Computed values

Calculations on Pb3CrO6 in P-1 with HSE06 hybrid DFT yield a ΔHf of -1.30 eV per atom.

With vdW-DF3-opt2, we obtain for Hf2B2As in R-3m a ΔHf of -0.84 eV per atom.

With r2SCAN meta-GGA, we obtain for niobium molybdenum nitride (NbMoN) in P4/nmm a ΔHf of -0.89 eV per atom.

Calculations on tetragonal PdBi2 with r2SCAN+rVV10 yield a ΔHf of -0.17 eV per atom.

Calculations on As2Se2S in R-3m with HSE06+D3 yield a ΔHf of -0.10 eV per atom.

With r2SCAN meta-GGA, we obtain for Nb6ON in R-3 a ΔHf of -0.86 eV per atom.

With r2SCAN+rVV10, we obtain for NbV3O10 in I4/mmm a ΔHf of -2.56 eV per atom.

With r2SCAN meta-GGA, we obtain for thorium cobalt antimonide (ThCoSb) in F-43m a ΔHf of -0.69 eV per atom.

With r2SCAN+U, we obtain for barium copper oxide (Ba2CuO3) in Cmcm a ΔHf of -2.22 eV per atom.

Calculations on titanium vanadium boride (TiV3B4) in Pmm2 with DFT (PBEsol) yield a ΔHf of -0.90 eV per atom.

With r2SCAN+U, we obtain for palladium titanium oxide (Pd2TiO6) in P42/mnm a ΔHf of -1.44 eV per atom.

With r2SCAN meta-GGA, we obtain for CaCu4P2 in R-3m a ΔHf of -0.48 eV per atom.

Calculations on KCuO2 (potassium cuprate(III)) in Pmmm with r2SCAN meta-GGA yield a ΔHf of -1.13 eV per atom.

Calculations on the Rh-Al compound RhAl3 in Cmcm with r2SCAN meta-GGA yield a ΔHf of -0.68 eV per atom.

Calculations on Ti2Al4C5 in R-3m with r2SCAN meta-GGA yield a ΔHf of -0.42 eV per atom.

With r2SCAN+rVV10, we obtain for the Lu-Pt-Cd-Bi compound LuPt2CdBi2 in I-42d a ΔHf of -0.66 eV per atom.

Calculations on ordered ZnGa0.5Al1.5 in P63/mmc with optB86b-vdW yield a ΔHf of 0.02 eV per atom.

With r2SCAN+rVV10, we obtain for Ag2Au2SiSe4 in C2 a ΔHf of -0.21 eV per atom.

With r2SCAN meta-GGA, we obtain for DyMg2Rh3 in P4/mmm a ΔHf of -0.64 eV per atom.

Calculations on the Li-Pd compound Li3Pd in Fm-3m with r2SCAN meta-GGA yield a ΔHf of -0.26 eV per atom.

Calculations on La2BiTh2SbO2NH in Pmm2 with r2SCAN meta-GGA yield a ΔHf of -2.22 eV per atom.

With r2SCAN+rVV10, we obtain for barium calcium silicide (BaCaSi) in F-43m a ΔHf of -0.42 eV per atom.

Calculations on AgGaS2 in Pmc21 with r2SCAN meta-GGA yield a ΔHf of -0.62 eV per atom. Measurements on AgGaS2 (I-42d) find a formation enthalpy of -302.8 kJ/mol (298 K, EMF).

Calculations on CuGeSiBAs4 in I-4 with HSE06 hybrid DFT yield a ΔHf of -0.03 eV per atom.